Task: estimate the DFT-HSE06 result for cubic MnRh7 (Fm-3m, cubic).
Answer: computed electronic band gap 0.00 eV

Task: estimate the HSEsol result for C18H4Cl4N4S4 (P-1) (at 2 GPa).
Answer: computed electronic band gap 1.77 eV